We ran the study of a defect (r²SCAN, against HSE06's band edges) on an O interstitial in inverse spinel SnZn$_{2}$O$_{4}$ in Imma and found that its defect formation energy E$_{f}$ (E$_{F}$ at midgap, most favorable chemical potentials) is 3.16 eV and its midgap interstitial formation energy E$_{form}$ relative to the elemental phase is 2.06 eV.

We ran the study of a defect (r²SCAN, against HSE06's band edges) on an O interstitial in Ti$_{3}$La$_{4}$O$_{12}$ in R$\bar{3}$ and found that its defect formation energy E$_{f}$ (E$_{F}$ at midgap, most favorable chemical potentials) is 2.55 eV and its midgap interstitial formation energy E$_{form}$ relative to the elemental phase is 1.45 eV.

When interstitial Na in SnAl$_{2}$O$_{4}$ in Ama2 is calculated with the study of a defect (r²SCAN, against HSE06's band edges, with one trapped carrier's self-interaction removed), the defect formation energy E$_{f}$ (E$_{F}$ at midgap, most favorable chemical potentials) is 0.60 eV and the midgap interstitial formation energy E$_{form}$ relative to the elemental phase is -0.99 eV.

When Mo on Cu's site in Cu2HgGeTeS3 in Cm is calculated with the study of a defect (r²SCAN, against HSE06's band edges), the defect formation energy E$_{f}$ (E$_{F}$ at midgap, most favorable chemical potentials) is 2.79 eV.

When interstitial C in ZrHf$_{3}$O$_{8}$ in P$\bar{1}$ is calculated with the study of a defect (r²SCAN, against HSE06's band edges), the defect formation energy E$_{f}$ (E$_{F}$ at midgap, most favorable chemical potentials) is 4.55 eV and the midgap interstitial formation energy E$_{form}$ relative to the elemental phase is 4.55 eV.

We ran the study of a defect (r²SCAN, against HSE06's band edges) on interstitial Pd in polar orthorhombic HfO$_{2}$ in Pca2$_{1}$ and found that its defect formation energy E$_{f}$ (E$_{F}$ at midgap, most favorable chemical potentials) is 5.48 eV and its midgap interstitial formation energy E$_{form}$ relative to the elemental phase is 5.48 eV.

When Rb at the Sr position in tetragonal perovskite HfSrO$_{3}$ is calculated with the study of a defect (r²SCAN, against HSE06's band edges, with one trapped carrier's self-interaction removed), the defect formation energy E$_{f}$ (E$_{F}$ at midgap, most favorable chemical potentials) is -0.75 eV.

When interstitial N in uzonite (As$_{4}$S$_{5}$) is calculated with the study of a defect (r²SCAN+rVV10, against HSE06's band edges), the defect formation energy E$_{f}$ (E$_{F}$ at midgap, most favorable chemical potentials) is 3.07 eV and the midgap interstitial formation energy E$_{form}$ relative to the elemental phase is 2.04 eV.

We ran the study of a defect (r²SCAN, against HSE06's band edges) on interstitial Co in SnTa2O6 in C2/c and found that its defect formation energy E$_{f}$ (E$_{F}$ at midgap, most favorable chemical potentials) is 1.43 eV and its midgap interstitial formation energy E$_{form}$ relative to the elemental phase is 1.43 eV.

When Ca on Bi's site in α-Bi2O3 in P21/c is calculated with the study of a defect (r²SCAN, against HSE06's band edges), the defect formation energy E$_{f}$ (E$_{F}$ at midgap, most favorable chemical potentials) is 0.23 eV.

When interstitial K in Al$_{2}$YN$_{3}$ in Cmc2$_{1}$ is calculated with the study of a defect (r²SCAN, against HSE06's band edges, with one trapped carrier's self-interaction removed), the defect formation energy E$_{f}$ (E$_{F}$ at midgap, most favorable chemical potentials) is 5.92 eV.

We ran the study of a defect (r²SCAN+rVV10, against HSE06's band edges) on interstitial H in GeF$_{2}$ in P2$_{1}$2$_{1}$2$_{1}$ and found that its defect formation energy E$_{f}$ (E$_{F}$ at midgap, most favorable chemical potentials) is 1.79 eV.

When interstitial Mg in Cd3Se2S in Cc is calculated with the study of a defect (r²SCAN+rVV10, against HSE06's band edges), the defect formation energy E$_{f}$ (E$_{F}$ at midgap, most favorable chemical potentials) is 0.53 eV and the midgap interstitial formation energy E$_{form}$ relative to the elemental phase is -1.29 eV.

When Cu at the Al position in Al$_{2}$CS in I$\bar{4}$2d is calculated with the study of a defect (r²SCAN, against HSE06's band edges), the defect formation energy E$_{f}$ (E$_{F}$ at midgap, most favorable chemical potentials) is 3.60 eV.

When Lu on Ti's site in Ti2ON2 in P1 is calculated with the study of a defect (r²SCAN, against HSE06's band edges), the defect formation energy E$_{f}$ (E$_{F}$ at midgap, most favorable chemical potentials) is 2.23 eV.

When a Zn interstitial in Zn$_{2}$MgTe$_{3}$ in Cc is calculated with the study of a defect (r²SCAN+rVV10, against HSE06's band edges), the defect formation energy E$_{f}$ (E$_{F}$ at midgap, most favorable chemical potentials) is 2.03 eV and the midgap interstitial formation energy E$_{form}$ relative to the elemental phase is 2.03 eV.

When interstitial Zn in wurtzite-stannite HgCu$_{2}$GeS$_{4}$ in Pmn2$_{1}$ is calculated with the study of a defect (r²SCAN, against HSE06's band edges), the defect formation energy E$_{f}$ (E$_{F}$ at midgap, most favorable chemical potentials) is 2.35 eV and the midgap interstitial formation energy E$_{form}$ relative to the elemental phase is 0.87 eV.

When Ti at the vanadium position in alpha-V$_{2}$Zn$_{2}$O$_{7}$ is calculated with the study of a defect (r²SCAN, against HSE06's band edges, with one trapped carrier's self-interaction removed), the defect formation energy E$_{f}$ (E$_{F}$ at midgap, most favorable chemical potentials) is 1.35 eV.

When Sn at the Te position in GeAs$_{4}$Te$_{7}$ in P$\bar{3}$m1 is calculated with the study of a defect (r²SCAN+rVV10, against HSE06's band edges), the defect formation energy E$_{f}$ (E$_{F}$ at midgap, most favorable chemical potentials) is 0.51 eV.

When Sb at the Te position in Bi$_{2}$TeO$_{6}$ in Cmce is calculated with the study of a defect (r²SCAN, against HSE06's band edges, with one trapped carrier's self-interaction removed), the defect formation energy E$_{f}$ (E$_{F}$ at midgap, most favorable chemical potentials) is 0.68 eV.

We ran the study of a defect (r²SCAN, against HSE06's band edges) on interstitial Be in 10H-SiC in P3m1 and found that its defect formation energy E$_{f}$ (E$_{F}$ at midgap, most favorable chemical potentials) is 2.03 eV and its midgap interstitial formation energy E$_{form}$ relative to the elemental phase is 1.90 eV.

We ran the study of a defect (r²SCAN, against HSE06's band edges, with one trapped carrier's self-interaction removed) on interstitial F in CaTa4O11 in P6322 and found that its defect formation energy E$_{f}$ (E$_{F}$ at midgap, most favorable chemical potentials) is 1.66 eV and its midgap interstitial formation energy E$_{form}$ relative to the elemental phase is -1.19 eV.

When Ge at the S position in BiS$_{2}$ in C2/m is calculated with the study of a defect (r²SCAN+rVV10, against HSE06's band edges), the defect formation energy E$_{f}$ (E$_{F}$ at midgap, most favorable chemical potentials) is 2.48 eV.

We ran the study of a defect (r²SCAN+rVV10, against HSE06's band edges) on Ge at the S position in Cd$_{5}$SeS$_{4}$ in R3m and found that its defect formation energy E$_{f}$ (E$_{F}$ at midgap, most favorable chemical potentials) is 2.45 eV.